formula  space group  functional  result
Mn4 Sb3 Te1  P-6m2, hexagonal  r²SCAN  per-atom electron population of the occupied Te(5s) states 1.9; mean energy of the filled tellurium 5s states measured from the Fermi level -12.13 eV; per-atom electron population of the occupied Te(5p) states 4.8; mean energy of the filled tellurium 5p states measured from the Fermi level -3.72 eV
CsRb2PdCl5  P4/mbm  r2SCAN+rVV10  per-atom electron population of the occupied Cl(3p) states 5.6; DOS-weighted average of E − E_VBM over occupied Cl 3p states -1.77 eV
Ca5GaGe2  I4/mcm  r²SCAN  per-atom electron population of the occupied Ge(4p) states 4.0; mean energy of the filled germanium 4p states measured from the Fermi level -1.67 eV
Ni1 Pt4 Si3 Y2  P-4m2, tetragonal  r²SCAN  per-atom electron population of the occupied Si(3p) states 3.0; mean energy of the filled silicon 3p states measured from the Fermi level -4.28 eV
Au1 Pt3 Sn6  R-3m, rhombohedral  r²SCAN  per-atom electron population of the occupied Sn(5p) states 2.5; mean energy of the filled tin 5p states measured from the Fermi level -3.91 eV
Cu6 Ni1 Zn12  R-3, rhombohedral  r²SCAN  per-atom electron population of the occupied Ni(3d) states 9.1; mean energy of the filled nickel 3d states measured from the Fermi level -1.73 eV; per-atom electron population of the occupied Cu(3d) states 9.8; mean energy of the filled copper 3d states measured from the Fermi level -3.39 eV; per-atom electron population of the occupied Zn(3d) states 10; mean energy of the filled zinc 3d states measured from the Fermi level -7.74 eV
B3 Be1 Mo4  Pmm2, orthorhombic  r²SCAN  per-atom electron population of the occupied Mo(4d) states 5.1; mean energy of the filled molybdenum 4d states measured from the Fermi level -3.52 eV; per-atom electron population of the occupied B(2p) states 2.4; mean energy of the filled boron 2p states measured from the Fermi level -5.00 eV
Ba1 Ca1 Mg2 Si2  P-3m1, trigonal  r²SCAN  per-atom electron population of the occupied Ba(5p) states 6.0; mean energy of the filled barium 5p states measured from the Fermi level -13.89 eV; per-atom electron population of the occupied Si(3p) states 4.4; mean energy of the filled silicon 3p states measured from the Fermi level -1.87 eV